First-principles data

1. hydroxylated anatase TiO2 (001) facet with 4.7 singly coordinated OH groups per nm², surface Ti atom (bonded to 5 O, and to N of the adsorbate; 1.6 Å below the adsorbate-free surface's top heavy atom) beside intact adsorbed NH3, adsorbate coverage of 0.78 per nm²: HSE06 ΔSCF on r2SCAN+rVV10 geometries (remark: the real surface's full reconstruction is left out; its calibration, in a metal, may not carry over; at best metastable, as a reacted form is lower; less sure for a transition metal in a compound) BE(Ti 2p3/2) relative to E_vac of the surface prior to adsorption (single-line experimental calibration) 463.71 eV
2. bare (100) face of TiN, surface Ti atom (bonded to 5 N, and to Br of the adsorbate; level with the adsorbate-free surface's top heavy atom; one of 4 alike) beside intact adsorbed SiBr4, adsorbate coverage of 0.86 per nm²: PBEsol ΔSCF on r2SCAN+rVV10 geometries (remark: its lab check passed, but had no case like this; partly dissociated, with a bond stretched by over 18%; its calibration, in a metal, may not carry over; at best metastable, as a reacted form is lower) Ti 2p3/2 binding energy (referenced to the Fermi level, calibrated to one measured line) 454.90 eV
3. bare Ti(0001) slab, surface Ti atom (bonded to 9 Ti, and to O and C of the adsorbate; level with the adsorbate-free surface's top heavy atom; one of 3 alike) beside reacted acetic acid (split into C2H3O (on Ti) and OH (on Ti)), adsorbate coverage of 0.84 per nm²: PBEsol ΔSCF on r2SCAN+rVV10 geometries (remark: its lab check passed, but had no case like this; other products may be lower) Ti 2p3/2 binding energy (referenced to the Fermi level, calibrated to one measured line) 453.73 eV, EB(Ti 2p3/2) − EB(substrate Ti 2p3/2) 0.00 eV
4. pristine (001) facet of C54-type TiSi2, surface Ti atom (bonded to 8 Si, and to O and C of the adsorbate; level with the adsorbate-free surface's top heavy atom) beside reacted W(CO)6 (split into C6O5W (on Si and Ti) and O (on Si and Ti)), adsorbate coverage of 0.64 per nm²: RPBE ΔSCF on r2SCAN+rVV10 geometries (remark: its lab check passed, but had no case like this; the thin slab distorts; the surface is metastable, as it has a lower form; its calibration, in a metal, may not carry over; other products may be lower) Ti 2p3/2 binding energy (referenced to the Fermi level, calibrated to one measured line) 454.03 eV